Simulation summary

rearranged configuration of F-bearing a-SiO2 after HF adsorption at 4.1 molecules/nm², removal of one surface atom as H2O(g), surface area of 1.45 nm² per cell | rev-vdW-DF2//r2SCAN+rVV10 (remark: not checked against measurements; a rebuilt layer, which a real surface needn't reach; an upper bound; one patch of a glass that a learned potential made) | removal energy at the easiest site found, with any ligands taken from the surface 0.78 eV
β-Si3N4(0001) with surface densities of 6.0 nm⁻² for NH2 and 6.0 nm⁻² for NH, band of the N-H stretch of weakly hydrogen-bonded NH bonded to Ru and Si (one mode per cell) at the reacting site after the step N-H* + RuCp2 → N-Ru(C5H5)* + CpH, in-plane cell area of 1.5 nm² | PBEsol (remark: not checked against measurements; the product may have lower forms; rough, from few k-points) | sum of the two in-plane components of the infrared intensity per cell 260 km/mol